| Crystal | Symmetry | Functional | Remark | Result |
|---|---|---|---|---|
| Mo2Zr5 | I4/mmm, No. 139 | PET-OMAD-S (machine-learned potential) | - | arithmetic mean of the Voigt and Reuss shear moduli 20.37 GPa; E_Hill 57.21 GPa; C11 144.2 GPa; C12 94.64 GPa; C13 77.65 GPa; C33 117.3 GPa |
| Ba2Al4Si3Sn | P-4m2, No. 115 | DFT-PBEsol | - | formation energy per atom -0.27 eV per atom |
| Na2PbCdCl6 | R3 | PBEsol+D3(BJ) | doubtful: it includes the strain energy of another functional's geometry | formation energy per atom -1.48 eV per atom |
| Au4AgSr2Sb3 | P-4m2, No. 115 | DFT-PBEsol | without LO-TO splitting | maximum zone-center phonon frequency (no LO-TO splitting) 183 1/cm |